DFT results

Compound	System	Theory	Remark	Result
SiMe2(NMe2)2 adsorbed on bare W(110)	coverage 0.88 per nm², intact	vdW-DF2	the same calculation in r2SCAN+rVV10 missed its lab check; at best metastable, as a reacted form is lower in r2SCAN+rVV10	Ead (negative values indicate attraction to the surface) -0.78 eV
InMe3 adsorbed on bare α-Al2O3(0001)	coverage 0.73 per nm², intact	RPA+rSE@PBEsol//r²SCAN+rVV10	not checked against measurements; at best metastable, as a reacted form is lower in r2SCAN+rVV10	Ead (negative values indicate attraction to the surface) -0.98 eV
SiF4 adsorbed on Si-terminated Mo3Si(110)	-	RPBE//rev-vdW-DF2	the same calculation in rev-vdW-DF2 missed its lab check	adsorption energy, with more negative values meaning stronger binding 0.10 eV; ΔEf (vs. HF(g), SiH4(g), H2(g)) -4.53 eV
acetylacetone (enol) adsorbed on 4H-SiC(0001), with one OH on each top Si atom	coverage 1.02 per nm², intact	ωB97M-V//r²SCAN+rVV10	not checked against measurements; an idealized termination	Ead (negative values indicate attraction to the surface) -0.69 eV
GeH4 on F- and NH-terminated β-Si3N4(0001) (6.0 and 6.0 per nm², respectively)	coverage 0.67 per nm², intact	r²SCAN+rVV10	not checked against measurements	Ead (negative values indicate attraction to the surface) -0.26 eV
pyridine adsorbed on amorphous SiO2 with 2.1 OSiMe3 and 2.1 OH per nm²	coverage 0.69 per nm², intact	rev-vdW-DF2//r²SCAN+rVV10	not checked against measurements; distant slab atoms move, so it may depend on the cell's size; one small patch, and a learned potential made the glass; the surface is metastable, as it has a lower form	Ead (negative values indicate attraction to the surface) -0.74 eV
Al(CH2CHCH2)(C2H5)2 adsorbed on Al/Ni-terminated NiAl(110)	-	optB88-vdW//rev-vdW-DF2	the same calculation in rev-vdW-DF2 missed its lab check	adsorption energy, with more negative values meaning stronger binding -1.48 eV; formation energy E_f with respect to solid aluminum and gaseous CH4 and H2 4.46 eV
substrate-free MoS2 monolayer with sulfur vacancies on 1/16 of its top-face S sites and adsorbed SiH4	coverage 0.72 per nm², intact	RPBE-D3//r²SCAN+rVV10	not checked against measurements	Ead (negative values indicate attraction to the surface) -0.21 eV
Al(CH3)3 adsorbed on Al-terminated RuAl(100) precovered with 2.8 CH3 per nm²	1.07 nm² cell	rev-vdW-DF2	this method missed its lab check on clean surfaces	adsorption energy, with more negative values meaning stronger binding -1.60 eV; ΔΔE_ads vs. clean surface (positive = weaker binding) -0.11 eV
ZrCl4 adsorbate on the Ti-terminated face of bare TiN(111)	coverage 1.08 per nm², intact	r²SCAN+rVV10	this method missed its lab check; partly dissociated, with a bond stretched by over 18%; may include a change of the slab's magnetic state; the slab's magnetism is unchecked; the slab's magnetism is probably much exaggerated; at best metastable, as a reacted form is lower in r2SCAN+rVV10	Ead (negative values indicate attraction to the surface) -4.88 eV
hexafluoroacetylacetone (enol) adsorbed on Ru(0001), with a full layer of H in fcc hollows	coverage 0.99 per nm², intact	vdW-DF2	not checked against measurements	Ead (negative values indicate attraction to the surface) -0.53 eV
acetylacetone (enol) adsorbed on bare monoclinic HfO2(001)	coverage 0.95 per nm², intact	RPA@PBEsol//r²SCAN+rVV10	not checked against measurements; the surface is metastable, as it has a lower form; at best metastable, as a reacted form is lower in r2SCAN+rVV10; a bond of the surface opens	Ead (negative values indicate attraction to the surface) -2.81 eV
TiCl4 on the clean TiO2-terminated tetragonal SrTiO3(001) surface	coverage 0.83 per nm², intact	RPBE-D3//r²SCAN+rVV10	not checked against measurements; partly dissociated, with a bond stretched by over 18%; the real surface's reconstruction is left out; at best metastable, as a reacted form is lower in r2SCAN+rVV10; a bond of the surface opens	Ead (negative values indicate attraction to the surface) -2.73 eV
NH on clean Rh(111)	coverage 1.01 per nm², intact	vdW-DF2	the same calculation in r2SCAN+rVV10 missed its lab check	Ead (negative values indicate attraction to the surface) -4.07 eV
adsorbed NH2 on a fluorinated monoclinic ZrO2 (-111) surface carrying 18.0 F atoms per nm²	coverage 0.75 per nm², intact	HSE06-D3//r²SCAN+rVV10	not checked against measurements; the surface is metastable, as it has a lower form	Ead (negative values indicate attraction to the surface) -1.06 eV
Ir(EtCp)(chd) adsorbed on Ir(211) precovered with 7.7 O per nm²	1.82 nm² cell, chd: 1,3-cyclohexadiene	r²SCAN+rVV10//rev-vdW-DF2	the same calculation in rev-vdW-DF2 missed its lab check on clean surfaces	adsorption energy, with more negative values meaning stronger binding -2.31 eV
Ru(EtCp)2 adsorbed on Mo(110), with half a layer of O in threefold hollows (2×1)	coverage 0.89 per nm², intact	rev-vdW-DF2	not checked against measurements	Ead (negative values indicate attraction to the surface) -0.90 eV
AlMe2Cl adsorbed on bare AlN(10-10)	coverage 1.08 per nm², intact	RPBE-D3//r²SCAN+rVV10	not checked against measurements; counts from the monomer, though the vapour can be largely dimers; at best metastable, as a reacted form is lower in r2SCAN+rVV10	Ead (negative values indicate attraction to the surface) -3.10 eV
NH3 adsorbed on bare Cu(100)	coverage 0.99 per nm², intact	vdW-DF2	the same calculation in r2SCAN+rVV10 missed its lab check	Ead (negative values indicate attraction to the surface) -0.57 eV
atomic I adsorbed on Si-terminated tetragonal MoSi2(112)	-	optB88-vdW//rev-vdW-DF2	the same calculation in rev-vdW-DF2 missed its lab check	adsorption energy, with more negative values meaning stronger binding -2.73 eV; reaction energy of formation from gaseous HI and gaseous H2 -1.65 eV
AlMe3 adsorbed on bare θ-TaN(0001), ending in Ta	coverage 1.12 per nm², intact	RPA@PBEsol//r²SCAN+rVV10	not checked against measurements; counts from the monomer, though the vapour can be largely dimers; the surface is metastable, as it has a lower form; at best metastable, as a reacted form is lower in r2SCAN+rVV10	Ead (negative values indicate attraction to the surface) -1.90 eV
CH2CO on Co(0001)	-	optB88-vdW//rev-vdW-DF2	the same calculation in rev-vdW-DF2 missed its lab check	adsorption energy, with more negative values meaning stronger binding -1.35 eV; ΔEf (vs. CH4(g), H2O(g), H2(g)) 2.43 eV
AlFI2 on Al-terminated Al3Ta(110)	-	r²SCAN+rVV10//rev-vdW-DF2	the same calculation in rev-vdW-DF2 missed its lab check	adsorption energy, with more negative values meaning stronger binding -2.84 eV; formation energy ΔEf with respect to solid aluminum and gaseous HF, HI and H2 -5.99 eV
SiH2I2 on Si(100)-(2×1) where every dimer carries one OH on one atom and one H on the other, the OH always on the same side of the row	coverage 0.85 per nm², intact	RPBE-D3//r²SCAN+rVV10	not checked against measurements	Ead (negative values indicate attraction to the surface) -0.48 eV
EtSH adsorbed on a free monolayer of WSe2	coverage 0.66 per nm², intact	RPBE-D3//r²SCAN+rVV10	not checked against measurements	Ead (negative values indicate attraction to the surface) -0.40 eV
HBr adsorbed on the Si-terminated C54-TiSi2(111) surface precovered with 18.4 Si atoms/nm²	1.36 nm² cell	r²SCAN+rVV10//rev-vdW-DF2	the same calculation in rev-vdW-DF2 missed its lab check on clean surfaces; the surface itself rearranges; the layer rearranges into a lower form than its reference; an adsorbed state may be short-lived; the layer is metastable	adsorption energy, with more negative values meaning stronger binding -0.89 eV; ΔΔE_ads vs. clean surface (positive = weaker binding) -0.64 eV
PhSH adsorbed on bare monoclinic WO3(001)	coverage 0.92 per nm², intact	ωB97M-V//r²SCAN+rVV10	not checked against measurements	Ead (negative values indicate attraction to the surface) -1.08 eV
adsorbed SiHBr3 on the silicon-terminated (210) surface of TiSi (indexed with b < c < a)	-	r²SCAN+rVV10//rev-vdW-DF2	the same calculation in rev-vdW-DF2 missed its lab check; some starts fell apart, so it may be short-lived	adsorption energy, with more negative values meaning stronger binding -1.73 eV; ΔEf (vs. HBr(g), SiH4(g), H2(g)) -4.14 eV
MeOH adsorbed on bare GaAs(110)	coverage 0.74 per nm², intact	rev-vdW-DF2//r²SCAN+rVV10	the same calculation in r2SCAN+rVV10 missed its lab check	Ead (negative values indicate attraction to the surface) -0.85 eV
AlCpI2 adsorbed on Al-terminated γ-TiAl(110)	-	r²SCAN+rVV10//rev-vdW-DF2	the same calculation in rev-vdW-DF2 missed its lab check; some starts fell apart, so it may be short-lived; the slab's lower magnetic state isn't used	adsorption energy, with more negative values meaning stronger binding -1.88 eV; formation energy ΔEf with respect to solid aluminum and gaseous CH4, HI and H2 2.56 eV
trisilylamine adsorbed on hydroxylated bixbyite Y2O3(111), with 3.1 bridging OH per nm²	coverage 0.52 per nm², intact	rev-vdW-DF2//r²SCAN+rVV10	not checked against measurements	Ead (negative values indicate attraction to the surface) -1.46 eV
atomic Cl adsorbed on bare zinc-blende ZnS(110)	coverage 0.82 per nm²	r²SCAN+rVV10	this method missed its lab check; the gap nearly closes, so it's sensitive to the cell and method	Ead (negative values indicate attraction to the surface) -1.47 eV; adsorption energy per half Cl2 molecule consumed, free Cl2 as reference -0.16 eV